Simulation summary

AlGeO₃ (C2/m) | HSE06 hybrid DFT | static dielectric constant: 12
IrLi₂Si₃ (P6₃/mmc) | r2SCAN+rVV10 | signed spin polarisation of the current (majority +, minority −): 0.00 % | RMS Fermi velocity v_F,rms: 6.17 10⁵ m/s | minimum plasma frequency over all directions: 3.92 eV | ρλ: 18.2 10⁻¹⁶ Ω m² | resistivity–mean free path product along the most favorable axis: 15.9 10⁻¹⁶ Ω m² | worst-axis ρλ product: 19.5 10⁻¹⁶ Ω m²
B₆Ba₆O₁₈SrZr (R3̄) | r2SCAN meta-GGA | crystal density: 4.81 g/cm³ | decomposition energy (negative if stable): -7 meV per atom | cohesive energy: 6.48 eV/atom
NbSe₃Tl (P2₁/c), temperature: 300 | r2SCAN+rVV10 | max. principal κ_L (300 K, BTE, r2SCAN): 1.48 W/m-K | average lattice thermal conductivity κ_L at 300 K without isotope scattering (Boltzmann transport equation, r2SCAN): 0.76 W/m-K | four-phonon scattering rate of heat-carrying phonons normalized to their total rate at 300 K (Boltzmann equation, r2SCAN functional): 15.0 % | r2SCAN BTE mean free path Λ_50 at 50% thermal conductivity accumulation at 300 K: 2.9 nm | lattice contribution to the thermal conductivity along a at 300 K (Boltzmann transport, r2SCAN functional): 1.48 W/m-K | κ_L along b at 300 K (r2SCAN, phonon BTE): 0.36 W/m-K
CoNi₄Si₈Zn₂ (I4̄m2), temperature: 300 | self-consistent phonons (a learned potential corrected by r2SCAN, on DFT's structure as the potential relaxed it when warm) | lowest static phonon frequency in the supercell at 300 K (SCPH, r2SCAN-corrected potential): 42 cm⁻¹ | lowest cell-doubling ω_static (SCPH, 300 K, r2SCAN-corrected MLP): 42 cm⁻¹ | static SCPH frequency of the lowest zone-center optical mode at 300 K using an r2SCAN-corrected MLIP: 79 cm⁻¹ | degree of anharmonicity at 300 K with zero-point vibrations included (SCPH, ML potential corrected to r2SCAN): 0.20 | equilibrium volume at 300 K (SCPH, r2SCAN-corrected MLIP): 13.24 Å^3/atom | vibrational free energy at 300 K from SCPH with an r2SCAN-corrected potential: 15.6 meV per atom
Hf₂InK₂N₃O₂ (R3̄m), temperature: 300 | Boltzmann equation in the hybrid HSE06 | HSE06-BTE ⟨κ_l⟩ at 300 K: 10.90 W/m-K | lowest principal lattice thermal conductivity κ_lat at T = 300 K with the HSE06 hybrid functional: 2.65 W/m-K | ratio of the largest to the smallest principal lattice thermal conductivity at 300 K calculated with the HSE06 hybrid functional: 5.7 | mean relative phonon linewidth at 300 K (HSE06): 1.6 % | coherence (tunnelling) conductivity normalised to total κ_L at 300 K (HSE06 + BTE): 2.59 %
loellingite iron diarsenide | strained cells' levels (r2SCAN, without spin-orbit coupling) | deformation potential constant E_1 for electrons: 1.6 eV
Ta2FeCoSnSb (R3m) | r2SCAN+rVV10 | crystal density: 11.60 g/cm³ | decomposition energy (negative if stable): 1 meV per atom | cohesive energy: 5.71 eV/atom